DFT results

formula	case	theory	remark	core-level C 1s binding energy (from the vacuum level of the adsorbate-free surface, calibrated to one measured line) [eV]
a-InGaZnO4 functionalized with OH at 6.9 groups/nm²	C atom (in C4H11O3Si; bonded to 2 H, O and C; one of 2 alike) of the adsorbed product of the step O-Si(OEt)3* + H2O → O-Si(OH)(OEt)2* + EtOH (earlier: Si(OEt)4 binds at O-H and loses OEt as EtOH), areal coverage of 0.86 per square nanometer	HSE06 ΔSCF on r2SCAN+rVV10 geometries	its lab check passed, but had no case like this; one small patch, and a learned potential made the glass; the surface is metastable, as it has a lower form; the product may have lower forms	290.96